Relaxed structures from a DFT study of interstitial C near the interface of amorphous Al2O3 on amorphous InGaZn4O7

They can include metastable forms and reference structures, such as a clean host or a free molecule. Learned potentials proposed many of the starting structures, and made any amorphous part.

A periodic cell (Al52CGa11In11O155Zn44, charge +3, net moment 1 μB), relaxed in HSE06:
274
Lattice="11 0 0 0 11 0 0 0 25.5228" pbc="T T T"
Al 3.607 1.359 0.042
Zn 3.566 4.388 0.051
Zn 0.537 1.341 0.153
O 5.506 3.869 0.164
O 8.552 7.76 0.183
Zn 2.24 6.96 0.349
Al 10.671 4.59 0.354
Zn 10.508 7.908 0.429
Zn 5.087 8.652 0.395
Ga 6.641 0.503 0.508
O 6.993 9.735 0.585
In 7.566 5.83 0.665
O 3.198 8.838 0.774
Zn 8.618 2.309 1.397
O 2.99 5.61 1.426
O 6.016 7.203 1.431
O 3.952 1.866 1.704
O 10.427 1.561 1.811
O 7.762 3.99 2.049
O 6.872 1.371 2.109
O 10.847 4.473 2.143
O 0.875 7.592 2.091
In 7.74 8.446 2.107
In 5.718 3.188 2.235
Zn 4.459 6.52 2.357
Zn 1.359 5.69 2.553
O 8.684 6.6 2.581
Zn 2.368 8.879 2.589
Zn 10.687 10.882 2.713
O 9.536 9.345 2.933
Ga 3.068 0.951 3.041
O 1.68 10.678 3.008
Zn 0.342 2.767 3.145
O 4.871 4.859 3.271
Zn 10.468 7.662 3.482
In 8.956 4.801 3.604
O 3.798 7.905 3.612
O 6.965 9.58 3.631
Zn 6.314 0.628 3.83
O 2.169 2.404 3.837
O 4.401 10.982 3.851
O 5.488 2.522 4.355
O 1.953 5.432 4.429
Zn 5.277 8.966 4.386
In 3.462 3.841 4.592
Ga 8.66 9.997 4.572
O 10.293 0.149 4.734
O 10.208 3.369 4.694
Zn 5.783 5.695 4.758
O 0.939 8.391 4.829
O 9.962 6.314 5.026
Zn 2.593 7.269 5.022
Zn 1.084 10.35 4.989
O 7.679 0.415 5.318
O 7.592 4.985 5.252
O 6.372 7.344 5.476
Zn 4.282 0.438 5.731
In 0.386 4.82 5.715
Zn 9.404 1.565 5.809
Ga 8.151 6.85 5.831
O 8.922 8.647 5.817
In 6.433 3.231 6.122
O 4.648 4.655 6.052
O 2.401 0.165 6.181
O 5.119 9.69 6.219
In 10.78 7.959 6.529
O 1.804 3.57 6.665
O 3.213 7.654 6.815
Zn 1.498 1.666 6.86
Zn 6.667 10.76 6.871
O 5.39 1.433 7.035
Zn 5.211 7.951 7.038
O 8.161 2.424 7.072
O 0.538 6.154 7.401
Zn 2.779 9.542 7.372
O 10.71 1.437 7.504
O 8.667 6.853 7.685
O 0.813 9.28 7.67
Zn 4.648 5.061 7.949
O 6.211 3.973 8.188
Zn 2.277 6.775 8.238
Zn 9.665 2.804 8.395
Zn 4.199 1.141 8.543
Ga 1.956 3.782 8.512
O 5.602 6.742 8.466
Zn 0.069 10.817 8.501
Zn 6.879 2.19 8.631
Zn 7.284 5.59 8.623
O 6.968 9.983 8.6
O 2.579 2.106 8.932
Zn 10.269 5.689 8.892
O 3.854 10.247 8.869
In 8.257 8.455 8.999
O 8.774 4.438 9.147
O 3.097 5.078 9.117
O 0.382 3.982 9.396
O 9.543 10.006 9.607
O 5.642 1.363 9.945
O 2.367 7.606 9.933
O 8.529 1.933 9.97
Zn 5.642 10.23 10.109
O 1.185 10.982 10.163
O 10.406 7.003 10.347
Zn 5.541 7.227 10.339
O 7.529 7.065 10.361
Ga 8.432 0.203 10.551
In 2.809 9.572 10.556
Ga 8.346 3.626 10.78
In 2.196 1.651 10.983
Ga 1.053 7.168 11.094
Zn 10.824 9.972 11.129
Zn 3.422 5.044 11.166
O 4.701 8.771 11.176
Ga 5.418 2.409 11.408
O 6.656 3.794 11.447
Zn 0.402 4.264 11.352
O 7.124 10.333 11.409
O 3.725 3.146 11.597
Zn 8.936 6.621 11.591
O 9.55 4.63 11.704
O 3.457 0.205 11.805
O 4.902 6.081 11.873
O 1.108 8.815 11.933
O 9.59 0.137 12.099
O 0.639 2.482 12.108
O 1.601 5.69 12.119
Zn 6.397 5.276 12.812
Zn 4.295 7.742 12.752
Ga 10.17 1.632 12.946
Zn 7.978 9.91 13.051
O 5.611 1.525 13.152
O 8.567 2.56 13.178
O 9.333 8.547 13.171
Al 4.044 0.485 13.419
O 8.281 6.069 13.478
Zn 9.293 4.387 13.63
Zn 0.266 8.826 13.645
O 2.773 7.546 13.896
Zn 4.209 3.226 13.961
Al 1.805 5.99 14.074
O 3.069 1.662 14.171
Ga 7.038 2.297 14.167
Zn 1.454 2.735 14.186
O 6.17 3.978 14.306
O 2.766 4.471 14.268
Al 9.25 7.264 14.347
O 5.81 8.032 14.283
O 0.074 6.908 14.351
O 4.19 9.996 14.416
O 0.027 1.307 14.471
O 10.928 4.144 14.48
C 6.148 6.901 14.666
O 7.143 10.419 14.734
O 1.315 9.809 14.889
Al 2.838 8.921 15.013
Al 5.638 9.806 15.477
Al 0.319 0.086 15.635
O 6.701 6.465 15.659
O 7.69 1.808 15.844
Al 5.841 4.613 16.016
O 1.766 5.989 15.966
O 9.266 7.7 16.026
O 9.682 10.399 15.985
Al 8.063 0.103 16.079
O 4.589 3.208 16.138
O 4.402 5.686 16.09
Al 10.923 3.961 16.212
Al 2.975 4.461 16.161
Al 0.216 6.826 16.204
O 1.574 3.244 16.308
O 3.235 8.398 16.629
O 5.306 0.189 16.66
O 10.267 5.508 16.843
O 7.429 4.308 16.869
O 6.206 8.871 16.855
O 0.819 0.609 17.146
O 0.458 8.331 17.131
Al 9.82 9 17.062
Al 4.845 1.822 17.196
O 9.813 3.061 17.191
Al 7.986 2.634 17.488
Al 3.577 6.5 17.498
Al 1.635 2.018 17.591
Al 8.685 5.337 17.63
O 7.71 10.928 17.802
Al 2.018 8.697 17.917
O 3.289 1.556 17.994
O 3.088 4.761 17.956
Al 6.419 7.64 18.096
Al 6.055 10.309 18.125
O 6.2 2.466 18.208
O 7.774 6.607 18.431
O 5.058 6.625 18.529
O 2.454 7.209 18.675
O 9.497 9.443 18.722
O 1.078 2.996 18.932
O 2.278 10.082 18.904
O 8.839 1.888 18.98
Al 10.206 3.082 19.122
O 9.109 4.549 19.186
Al 8.95 0.148 19.28
O 6.025 8.92 19.278
O 5.11 0.244 19.401
Al 3.345 0.412 19.351
Al 2.51 4.228 19.521
Al 5.739 3.13 19.77
O 3.939 3.13 20.118
O 6.444 4.737 20.089
O 1.117 5.314 20.097
Al 10.002 8.519 20.116
Al 8.137 5.615 20.222
Al 5.163 5.946 20.167
O 0.73 8.425 20.171
O 10.665 0.265 20.293
Al 2.01 6.973 20.379
O 9.203 7.054 20.454
Al 1.177 10.169 20.471
O 7.764 10.866 20.597
O 3.541 5.589 20.666
Al 5.013 8.663 20.704
O 2.411 0.476 20.845
O 10.531 3.024 20.949
Al 6.128 0.402 20.997
O 3.29 8.348 21.027
O 5.898 2.133 21.203
O 5.838 7.166 21.254
Al 0.568 4.355 21.444
Al 10.747 1.435 21.704
O 9.514 9.2 21.68
O 5.253 10.038 21.714
Al 4.215 2.668 21.885
O 2.192 3.76 22.059
O 8.382 5.559 22.054
O 1.818 6.645 22.168
Al 8.993 7.315 22.215
Al 8.42 10.513 22.256
O 0.932 10.095 22.389
Al 2.331 0.346 22.637
O 9.237 1.15 22.555
Al 3.262 5.353 22.553
O 3.943 1.175 22.807
O 4.698 4.119 22.835
Al 2.946 8.081 22.793
O 6.824 0.359 22.976
O 1.046 1.637 22.98
O 10.784 4.805 22.978
O 7.609 7.943 23.041
Al 5.953 7.228 23.15
O 4.186 6.846 23.202
O 10.415 7.496 23.279
O 7.55 3.401 23.409
Al 8.958 4.586 23.367
Al 10.604 9.315 23.399
Al 5.032 10.578 23.433
O 3.233 9.86 23.516
Al 7.89 1.686 23.556
Al 0.791 6.358 23.67
Al 1.624 3.288 23.798
O 8.95 9.961 23.916
Al 6.034 4.224 24.013
O 2.256 5.102 24.108
O 5.736 8.886 24.11
O 6.519 5.884 24.245
O 1.894 7.886 24.237
Al 7.691 8.901 24.574
O 2.995 2.748 24.777
Al 2.1 9.582 25.029
O 5.039 0.421 25.103
O 0.376 3.179 25.117
O 9.065 4.745 25.141
O 0.277 9.557 25.11
O 8.001 1.479 25.272
O 0.325 6.154 25.437
O 2.166 0.33 25.51

A periodic cell (Al52CGa11In11O155Zn44, charge +2), relaxed in HSE06:
274
Lattice="11 0 0 0 11 0 0 0 25.5228" pbc="T T T"
Al 3.626 1.378 0.029
Zn 3.578 4.421 0.053
Zn 0.555 1.378 0.187
O 5.531 3.929 0.167
O 8.561 7.787 0.164
Al 10.681 4.619 0.334
Zn 5.089 8.675 0.342
Zn 2.229 7.006 0.377
Zn 10.512 7.935 0.441
Ga 6.642 0.516 0.489
O 6.98 9.743 0.557
In 7.573 5.843 0.658
O 3.203 8.876 0.763
Zn 8.626 2.308 1.403
O 2.994 5.636 1.429
O 6.011 7.223 1.387
O 3.964 1.876 1.688
O 10.435 1.568 1.822
O 6.878 1.373 2.095
O 7.776 3.99 2.051
O 10.855 4.5 2.12
O 0.876 7.616 2.075
In 7.736 8.465 2.098
In 5.73 3.204 2.254
Zn 4.478 6.536 2.355
O 8.665 6.605 2.549
Zn 1.362 5.711 2.569
Zn 2.37 8.909 2.613
Zn 10.714 10.905 2.788
O 9.53 9.365 2.941
Ga 3.061 0.967 3.038
O 1.682 10.697 3.026
Zn 0.338 2.808 3.148
O 4.894 4.886 3.292
Zn 10.482 7.691 3.502
In 8.943 4.829 3.622
O 3.799 7.909 3.608
O 6.954 9.566 3.644
O 4.416 0.003 3.809
Zn 6.33 0.62 3.82
O 2.182 2.454 3.789
O 5.514 2.522 4.362
O 1.949 5.452 4.442
Zn 5.259 8.962 4.427
In 3.453 3.873 4.591
Ga 8.652 9.989 4.595
O 10.205 3.394 4.686
O 10.279 0.147 4.78
Zn 5.762 5.738 4.823
O 0.947 8.371 4.811
O 9.961 6.311 5.023
Zn 2.623 7.287 5.059
Zn 1.042 10.325 5.168
O 7.665 0.4 5.346
O 7.58 5.01 5.271
O 6.363 7.376 5.567
Zn 4.301 0.544 5.673
In 0.374 4.835 5.74
O 8.936 8.623 5.809
Zn 9.415 1.554 5.886
Ga 8.137 6.853 5.904
O 4.644 4.639 6.061
O 2.444 0.275 6.151
In 6.444 3.23 6.151
O 4.99 9.729 6.205
In 10.781 7.942 6.539
O 1.778 3.613 6.705
O 3.265 7.658 6.84
Zn 6.613 10.741 6.866
O 5.41 1.434 7.04
Zn 1.518 1.691 6.958
O 8.182 2.446 7.12
Zn 5.355 8.091 7.22
Zn 2.896 9.586 7.299
O 0.513 6.171 7.45
O 0.832 9.462 7.392
O 10.707 1.482 7.562
O 8.686 6.841 7.744
Zn 4.653 5.09 7.945
O 6.209 3.981 8.196
Zn 2.302 6.781 8.226
O 6.76 9.568 8.392
Zn 9.679 2.839 8.508
O 5.605 6.709 8.542
Zn 0.075 10.809 8.501
Zn 4.21 1.156 8.553
Ga 1.931 3.822 8.555
Zn 6.929 2.251 8.699
Zn 7.282 5.582 8.728
O 2.553 2.113 8.9
O 3.851 10.258 8.885
Zn 10.217 5.718 8.989
O 3.101 5.106 9.118
In 8.278 8.418 9.157
O 8.744 4.43 9.294
O 0.373 4.016 9.474
O 9.543 10.037 9.576
O 5.68 1.327 9.916
O 2.202 7.693 9.871
Zn 5.659 10.142 10.009
O 8.55 1.971 10.07
O 1.183 10.918 10.147
Zn 5.566 7.141 10.434
O 7.546 7.037 10.489
O 10.32 7.019 10.457
Ga 8.538 0.247 10.636
In 2.851 9.514 10.593
In 2.151 1.627 10.951
Ga 8.308 3.656 10.973
Zn 3.496 5.027 11.148
Ga 1.007 7.167 11.119
O 4.75 8.75 11.187
Zn 10.875 9.932 11.173
O 7.209 10.212 11.227
Ga 5.399 2.375 11.388
O 3.691 3.1 11.518
Zn 0.35 4.276 11.465
O 6.584 3.775 11.553
O 3.376 0.161 11.772
O 9.521 4.702 11.866
Zn 8.871 6.696 11.892
O 4.91 6.056 11.957
O 0.608 2.443 12.106
O 1.711 5.68 12.053
O 1.016 8.729 12.083
O 9.625 0.047 12.153
O 5.545 1.399 13.042
Ga 10.152 1.592 12.986
Zn 4.862 7.844 12.959
Zn 7.788 9.697 12.965
O 8.532 2.47 13.111
Zn 6.171 5.186 13.181
Al 4.002 0.442 13.353
O 9.086 8.279 13.439
O 7.955 5.941 13.657
Zn 9.13 4.415 13.78
Zn 0.004 8.508 13.762
Al 2.146 6.064 13.865
O 3.162 7.527 13.893
Zn 4.244 3.106 13.998
O 6.483 8.528 14.038
O 3.012 1.617 14.098
Ga 7.098 1.898 14.147
Zn 1.406 2.644 14.158
O 2.856 4.479 14.302
O 10.8 3.911 14.45
O 0.578 6.758 14.407
O 4.24 9.998 14.381
O 0.018 1.173 14.483
O 6.214 3.534 14.535
Al 7.914 7.447 14.645
O 7.223 10.927 14.627
O 1.285 9.644 14.836
Al 2.887 8.907 14.955
C 5.604 6.08 15.199
Al 5.836 9.845 15.235
Al 0.312 10.908 15.594
O 6.506 6.71 15.807
O 7.984 1.911 15.935
O 9.649 10.205 15.943
Al 8.194 0.194 16.127
O 4.359 3.025 16.131
O 4.847 5.421 16.082
Al 10.951 3.916 16.151
Al 3.013 4.314 16.18
O 2.22 6.009 16.201
Al 0.589 6.697 16.155
O 8.886 7.47 16.225
O 1.584 3.212 16.302
Al 5.999 3.896 16.334
O 5.344 0.217 16.565
O 3.208 8.434 16.623
O 6.411 9.024 16.718
O 7.701 4.385 16.791
O 10.47 5.505 16.768
Al 9.719 8.812 17.041
O 0.776 0.498 17.108
O 0.4 8.22 17.071
Al 4.692 1.691 17.223
O 10.117 2.956 17.283
Al 8.341 2.785 17.447
Al 8.778 5.705 17.438
Al 3.425 6.486 17.533
Al 1.497 1.961 17.591
O 7.751 0.027 17.826
O 6.037 2.781 17.936
Al 6.362 7.66 17.882
Al 1.96 8.735 17.868
O 3.157 1.484 18
O 3.265 4.699 17.973
Al 6.096 10.358 18.002
O 4.977 6.697 18.423
O 7.69 6.669 18.475
O 2.354 7.242 18.675
O 9.519 9.465 18.677
O 2.268 10.063 18.922
O 8.846 2.011 19.024
O 1.145 2.996 18.978
O 9.188 4.687 19.014
O 5.889 8.964 19.103
Al 8.985 0.221 19.247
Al 10.284 3.215 19.156
O 5.15 0.401 19.256
Al 3.34 0.392 19.355
Al 2.545 4.21 19.524
Al 5.715 3.201 19.66
O 6.436 4.784 19.994
O 3.947 3.112 20.107
O 1.139 5.326 20.07
Al 8.15 5.673 20.09
Al 5.172 6.014 20.066
Al 9.996 8.576 20.094
O 0.716 8.456 20.208
O 10.682 0.319 20.27
Al 1.984 7.007 20.379
O 9.239 7.089 20.408
Al 1.177 10.186 20.488
O 3.575 5.604 20.628
Al 5.001 8.704 20.613
O 7.798 10.892 20.554
O 2.432 0.47 20.848
Al 6.17 0.458 20.904
O 10.536 3.102 20.966
O 3.292 8.367 21.006
O 5.969 2.191 21.086
O 5.848 7.23 21.17
Al 0.596 4.422 21.457
O 5.251 10.111 21.593
Al 10.762 1.49 21.689
O 9.519 9.241 21.66
Al 4.304 2.683 21.847
O 2.204 3.813 22.045
O 8.397 5.569 21.969
O 1.835 6.652 22.154
Al 9.016 7.321 22.167
Al 8.432 10.552 22.227
O 0.925 10.147 22.394
O 9.252 1.186 22.536
Al 3.29 5.365 22.523
Al 2.348 0.383 22.634
O 3.989 1.202 22.757
O 4.731 4.129 22.812
Al 2.979 8.097 22.774
O 6.83 0.403 22.916
O 1.076 1.688 22.946
O 10.788 4.862 22.976
O 7.636 7.952 23.003
Al 5.98 7.249 23.082
O 4.22 6.858 23.154
O 10.433 7.526 23.243
Al 8.95 4.633 23.328
O 7.557 3.427 23.391
Al 10.601 9.342 23.386
Al 5.055 10.62 23.361
Al 7.903 1.715 23.541
O 3.256 9.887 23.476
Al 0.81 6.392 23.666
Al 1.662 3.317 23.788
O 8.942 9.994 23.893
Al 6.049 4.256 24.006
O 5.751 8.922 24.038
O 2.288 5.128 24.098
O 6.551 5.913 24.196
O 1.932 7.903 24.22
Al 7.7 8.911 24.544
O 3.039 2.773 24.755
Al 2.11 9.603 25.004
O 5.054 0.449 25.057
O 0.408 3.207 25.107
O 9.073 4.774 25.112
O 0.287 9.562 25.089
O 8.002 1.497 25.255
O 0.336 6.187 25.42
O 2.173 0.362 25.45

A periodic cell (Al52CGa11In11O155Zn44, charge +2), relaxed in HSE06:
274
Lattice="11 0 0 0 11 0 0 0 25.5228" pbc="T T T"
Al 3.605 1.382 0.045
Zn 3.569 4.422 0.046
Zn 0.539 1.371 0.186
O 5.521 3.924 0.165
O 8.543 7.779 0.161
Al 10.668 4.615 0.347
Zn 2.214 7.002 0.381
Zn 10.497 7.933 0.429
Zn 5.077 8.666 0.369
Ga 6.637 0.518 0.494
O 6.978 9.747 0.57
In 7.557 5.838 0.656
O 3.192 8.867 0.777
Zn 8.622 2.307 1.411
O 2.99 5.632 1.428
O 6.009 7.215 1.403
O 3.954 1.888 1.703
O 10.43 1.566 1.833
O 6.871 1.375 2.102
O 7.772 3.99 2.056
O 10.854 4.494 2.134
O 0.876 7.608 2.077
In 7.737 8.457 2.097
In 5.723 3.203 2.252
Zn 4.469 6.528 2.361
Zn 1.365 5.707 2.576
O 8.679 6.606 2.554
Zn 2.369 8.895 2.626
Zn 10.723 10.896 2.78
O 9.534 9.36 2.927
Ga 3.063 0.96 3.046
O 1.687 10.686 3.047
Zn 0.346 2.796 3.152
O 4.896 4.883 3.296
Zn 10.481 7.683 3.498
In 8.957 4.825 3.617
O 3.803 7.899 3.621
O 6.954 9.55 3.645
Zn 6.327 0.605 3.814
O 2.18 2.436 3.82
O 4.418 10.993 3.813
O 5.493 2.519 4.37
O 1.966 5.441 4.443
Zn 5.266 8.948 4.44
In 3.47 3.859 4.601
Ga 8.66 9.979 4.58
O 10.217 3.381 4.697
O 10.295 0.129 4.773
Zn 5.763 5.744 4.822
O 0.956 8.357 4.814
O 9.978 6.294 5.026
Zn 2.632 7.276 5.076
Zn 1.065 10.309 5.157
O 7.671 0.39 5.325
O 7.586 5.012 5.256
O 6.369 7.371 5.584
Zn 4.313 0.528 5.678
In 0.397 4.827 5.739
Zn 9.423 1.547 5.84
O 8.95 8.612 5.785
Ga 8.148 6.848 5.893
In 6.452 3.239 6.136
O 4.654 4.648 6.07
O 2.461 0.244 6.176
O 5.006 9.725 6.216
In 10.787 7.93 6.54
O 1.818 3.602 6.701
Zn 1.529 1.695 6.894
O 3.286 7.648 6.853
Zn 6.634 10.735 6.857
O 5.424 1.426 7.05
O 8.183 2.42 7.076
Zn 5.365 8.088 7.238
Zn 2.898 9.563 7.348
O 0.56 6.164 7.439
O 0.85 9.426 7.417
O 10.739 1.461 7.523
O 8.718 6.855 7.724
Zn 4.689 5.102 7.957
O 6.249 3.991 8.179
Zn 2.333 6.781 8.253
Zn 9.694 2.821 8.407
O 6.774 9.568 8.391
Zn 4.217 1.097 8.547
Zn 0.122 10.809 8.498
Ga 1.985 3.805 8.551
O 5.61 6.724 8.584
Zn 6.916 2.233 8.663
Zn 7.308 5.599 8.736
O 2.615 2.115 8.942
O 3.867 10.214 8.943
Zn 10.287 5.704 8.964
O 3.14 5.093 9.14
In 8.3 8.42 9.129
O 8.816 4.426 9.181
O 0.429 3.998 9.461
O 9.575 10.028 9.557
O 5.693 1.29 9.902
O 2.299 7.666 9.917
O 8.595 1.943 9.98
Zn 5.671 10.108 10.034
O 1.226 10.92 10.149
O 7.573 7.006 10.447
O 10.383 7.025 10.409
Zn 5.579 7.206 10.477
Ga 8.565 0.242 10.601
In 2.888 9.505 10.7
Ga 8.426 3.625 10.839
In 2.171 1.626 10.961
Ga 1.05 7.175 11.126
Zn 3.501 5.075 11.165
Zn 10.886 9.957 11.159
O 7.241 10.213 11.202
O 6.668 3.716 11.326
O 4.777 8.751 11.317
Ga 5.44 2.33 11.365
Zn 0.426 4.266 11.433
O 3.771 3.138 11.614
O 9.585 4.666 11.776
Zn 8.965 6.764 11.819
O 3.378 0.204 11.857
O 4.963 6.04 11.999
O 9.649 0.102 12.123
O 0.661 2.453 12.138
O 1.71 5.678 12.07
O 1.035 8.761 12.052
Zn 6.447 5.078 12.737
O 5.593 1.424 13.049
Ga 10.16 1.628 12.991
Zn 7.789 9.758 12.97
O 8.539 2.511 13.125
Zn 4.839 7.727 13.166
O 9.123 8.315 13.312
Al 4.037 0.484 13.435
O 8.032 5.962 13.479
Zn 9.229 4.464 13.698
Zn 0.017 8.561 13.739
Zn 4.205 3.257 13.792
O 2.961 7.586 13.822
Al 2.024 6.085 13.936
O 6.571 8.564 14.048
O 3.12 1.699 14.223
Ga 7.076 1.992 14.154
Zn 1.437 2.642 14.203
O 6.174 3.764 14.277
O 2.816 4.515 14.316
O 0.411 6.76 14.372
O 4.245 9.995 14.416
O 0.031 1.207 14.484
O 10.819 3.929 14.476
Al 7.962 7.455 14.522
O 7.219 10.937 14.627
O 1.259 9.684 14.843
Al 2.852 8.924 14.954
C 5.287 6.624 15.214
Al 5.855 9.829 15.249
O 6.521 6.369 15.422
Al 0.3 10.949 15.611
O 7.832 1.968 15.924
Al 6.024 4.426 15.958
O 4.621 5.771 15.988
O 9.638 10.298 15.964
Al 8.162 0.262 16.113
Al 0.428 6.718 16.127
O 8.831 7.583 16.103
O 4.576 3.302 16.195
Al 10.872 3.888 16.189
Al 2.961 4.368 16.177
O 2.058 6.029 16.151
O 1.555 3.231 16.31
O 5.365 0.279 16.576
O 3.13 8.412 16.622
O 7.569 4.399 16.835
O 10.354 5.502 16.775
O 6.266 8.957 16.759
Al 9.645 8.858 17.011
O 0.816 0.545 17.103
O 0.321 8.238 17.065
Al 4.846 1.855 17.189
O 9.915 2.986 17.275
Al 8.725 5.584 17.532
Al 3.379 6.573 17.454
Al 1.582 1.976 17.58
Al 8.057 2.746 17.553
O 7.724 0.006 17.805
O 3.265 1.564 17.948
O 3.206 4.779 17.937
Al 1.879 8.739 17.877
Al 6.353 7.726 18.038
Al 6.046 10.388 18.019
O 6.21 2.579 18.169
O 4.958 6.719 18.42
O 7.686 6.679 18.458
O 2.328 7.256 18.67
O 9.463 9.454 18.678
O 1.118 3.001 18.935
O 2.24 10.1 18.884
O 8.813 1.965 19.067
Al 10.221 3.154 19.128
O 9.117 4.65 19.082
O 5.929 9.006 19.191
Al 8.94 0.194 19.262
O 5.109 0.333 19.332
Al 3.331 0.429 19.312
Al 2.528 4.244 19.487
Al 5.73 3.183 19.748
O 6.412 4.801 20.04
O 3.934 3.151 20.102
O 1.12 5.322 20.073
Al 5.132 6.018 20.063
Al 9.971 8.572 20.09
Al 8.115 5.666 20.157
O 0.695 8.465 20.17
O 10.657 0.296 20.273
Al 1.97 7.006 20.374
O 9.199 7.091 20.422
Al 1.167 10.195 20.463
O 3.535 5.626 20.627
O 7.756 10.88 20.58
Al 4.973 8.721 20.654
O 2.418 0.49 20.823
Al 6.121 0.444 20.932
O 10.533 3.073 20.944
O 3.257 8.389 21.01
O 5.903 2.172 21.175
O 5.813 7.228 21.176
Al 0.587 4.387 21.442
Al 10.735 1.47 21.685
O 9.504 9.234 21.668
O 5.232 10.096 21.664
Al 4.215 2.697 21.866
O 8.384 5.579 22.008
O 2.205 3.788 22.053
O 1.809 6.663 22.155
Al 8.996 7.335 22.184
Al 8.403 10.54 22.244
O 0.923 10.13 22.377
O 9.229 1.177 22.54
Al 3.269 5.377 22.528
Al 2.327 0.376 22.617
O 3.939 1.207 22.788
O 4.699 4.142 22.822
Al 2.943 8.109 22.779
O 6.816 0.387 22.966
O 1.047 1.673 22.951
O 10.785 4.835 22.969
O 7.605 7.968 23.001
Al 5.952 7.256 23.096
O 4.19 6.873 23.157
Al 8.951 4.621 23.342
O 10.415 7.52 23.254
O 7.547 3.428 23.396
Al 10.594 9.341 23.383
Al 5.032 10.62 23.402
Al 7.885 1.712 23.549
O 3.229 9.89 23.5
Al 0.794 6.384 23.667
Al 1.632 3.312 23.794
O 8.936 9.983 23.903
Al 6.033 4.257 24
O 2.263 5.127 24.095
O 5.731 8.913 24.074
O 6.523 5.918 24.202
O 1.908 7.901 24.232
Al 7.68 8.914 24.552
O 3.003 2.774 24.775
Al 2.098 9.605 25.023
O 5.035 0.451 25.084
O 0.38 3.2 25.114
O 9.062 4.772 25.122
O 0.275 9.569 25.09
O 7.996 1.503 25.266
O 0.319 6.18 25.424
O 2.16 0.356 25.504
